Simulation summary

With rVV10, we obtain for Ta5CdS12 (P-62m) (close pair) a mean density of states in a window of roughly ±0.4 eV centred on E_F of 0.541 states/eV per atom. With HISS, we obtain for Rh_Co (next to 12 Co) in cubic AlCo7 (Fm-3m, No. 225) (1 of 28 replaced) a mean density of states in a window of roughly ±0.4 eV centred on E_F of 0.248 states/eV per atom, a spin polarization near the Fermi level of -3.36 %, a net spin magnetic moment per cell of 44.39 μ_B and a largest single-site spin moment (m_max) of 1.827 μ_B. With AM05, we obtain for Bi_Mo in A15 AlMo3 (1 of 24 replaced) a mean density of states in a window of roughly ±0.4 eV centred on E_F of 0.551 states/eV per atom. With r²SCAN-L, we obtain for rhombohedral AgGa2Sc4Zn (R-3m, No. 166) a mean density of states in a window of roughly ±0.4 eV centred on E_F of 0.717 states/eV per atom.